{"formula": "HfO2", "sg": "Pca21", "case": "interstitial O, net spin 1 μB at charge +1 and 0 μB at charge 0", "xc": "HSE06 hybrid DFT", "remark": "one charge is never the lowest (negative U); such values missed their lab check", "emission linewidth at 0 K for electron capture by the +1 charge state [eV]": 0.56}